DFT results

HSE06+D3 gives C₁₀H₆Cl₂N₂S₂ (P-1) (pressurized to 1 GPa) a d_max from N to its first coordination shell of 1.374 Å and a ΔV/V0 of -7.571 %.
HSE06+D3 gives C16H8N2 (P-1) (at 3 GPa) a d_max from N to its first coordination shell of 1.155 Å and a ΔV/V0 of -14.87 %.